Simulation summary

Formula, Space group, Functional, Calculated band gap [eV]
Na3As, P63/mmc, r2SCAN+rVV10, 0.68
ScBr2F, Immm, HSE, 3.93
AgCu3S2, "P21, #4", HSE, 0.55
ullmannite-type BiIrSe, -, r²SCAN, 0.79
Na2Tl2SI2, I4/mmm, DD-RSH-CAM with spin-orbit coupling, 3.06
CrOF2, "Cc, #9", r2SCAN+rVV10, 0.30
Ra2BiI, "Fd-3m, #227", HSE, 1.35
Ba2AuAs, Amm2, r²SCAN, 0.00
TlYS2, "R-3m, #166", HSEsol, 1.92
Ag2SeO4, "Fddd, #70", r2SCAN+rVV10, 0.74
Na2(OH)I, "P-1, #2", GGA-PBE, 3.43
RbMgP, "P4/nmm, #129", r2SCAN+rVV10, 2.13
Ba2CuAlS4, Fddd, GGA-PBE, 2.17
double perovskite Ba2YSbO6, -, HSE, 5.83
K4PbO4, "Cmcm, #63", r²SCAN, 2.18
LaYCl3, "C2/m, #12", HSEsol, 1.05